Calculated properties

According to SevenNet-0 (machine-learned potential), trigonal CaMn2As2 (P-3m1) (+1% biaxial strain in the (0001) plane) has a volume of 19.6 Å³ per atom.
According to DFT-PBE, BaCaTi2O6 (P4/mmm) has an energy of formation of -3.07 eV per atom.
At the rev-vdW-DF2 level, In2AgZn (Fm-3m) (remark: without LO-TO splitting) shows a top optical phonon of 86 cm⁻¹.
At the DFT-PBEsol level, cubic Ag3NbS4 (P-43m) shows a lowest optical phonon at the zone centre (negative if imaginary) of 50.28 cm⁻¹.
According to DFT-r2SCAN, rhombohedral Ga7NSb6 (R3m) has a density of 5.534 g/cm³, a mean distance to the nearest neighbour of 2.503 Å, a lattice constant a of 4.218 Å, a lattice constant c of 72.00 Å and a mean distance from the N site to its 4 nearest neighbours of 2.335 Å.
At the DFT-PBE level, rhombohedral Fe3CdSn (R3m) (-0.75% biaxial strain in the (0001) plane) shows a strain normal to the (0001) plane of 0.400 %.
At the DFT-PBEsol level, tetragonal Sc3Y2N5 (I4/mmm) shows a volume of 12.5 Å³ per atom.
At the PET-OMat-S+D3(BJ) (machine-learned potential) level, PbCd3Se4 (Cm) (+2.4% biaxial strain in the (100) plane) shows a volume of 29.6 Å³ per atom.
According to vdW-DF-cx, a 2D sheet of SnNiBr4 has an ionization potential of 5.89 eV.
At the DFT-PBEsol level, tetragonal B2NP (P-4m2) shows a mean electron mass of 0.26 electron masses.
According to PBEsol+D3(BJ), monoclinic NaN3 (at 1.5 GPa) has a mean electron mass of 1.01 electron masses.
At the RPBE level, Be5ZnO6 (Cm) (remark: doubtful: it includes the strain energy of another functional's geometry) shows an energy of formation of -2.28 eV per atom.
At the DFT-PBEsol level, L12 LaPd3 (-3% biaxial strain in the (001) plane) (remark: without LO-TO splitting) shows a top optical phonon of 178 cm⁻¹.
According to PBEsol+D3(BJ), cubic Cu2O (Pn-3m) (+1.2% biaxial strain in the (001) plane) has a hole mass (harmonic mean over directions) of 0.352 m_e, an energy relative to the unstrained cell of 0.058 meV/atom and a mean in-plane stress, positive in tension of -0.054 GPa. Measurements on unstrained Cu2O (Pn-3m) find a hole mass of 0.58 m_e (cyclotron resonance).
According to DFT-r2SCAN, orthorhombic Na2Si2O5 (Ccc2) (-0.5% biaxial strain in the (001) plane) (remark: doubtful) has a hole mass (harmonic mean over directions) of 3.943 m_e.
According to DFT (LDA), orthorhombic AlB3N3As (Pmm2) (remark: doubtful: the k-mesh, or the interpolation on it, may be too coarse) has a density of states within about 0.2 eV of the Fermi level of 0.105 states/eV per atom.